DFT results

SrBiO3 in R3, temperature: 900, doping: 19 by r2SCAN's bands with HSE06's correction to the gap (with spin-orbit coupling) → calculated band gap with spin-orbit coupling, negative for an overlap 2.92 eV
TiCs2I6 in No. 225, temperature: 600, doping: 21 by r2SCAN's bands with HSE06's correction to the gap (with spin-orbit coupling) → calculated band gap with spin-orbit coupling, negative for an overlap 1.66 eV
K2Ni3Se4 in Fddd, temperature: 600, doping: 19 by r2SCAN's bands with HSE06's correction to the gap (with spin-orbit coupling) → calculated band gap with spin-orbit coupling, negative for an overlap 1.64 eV